First-principles data

Task: estimate the RPBE result for N diffusion along the coincidence interface of W(001) with TiN(001) (8:9 surface unit cells, twist angle 45°, in-plane strain in TiN of -0.2% and -0.2%) (remark: the same calculation in r2SCAN missed its lab check; an idealized interface).
Answer: energy of the interstitial N above the most stable state of N there 0.00 eV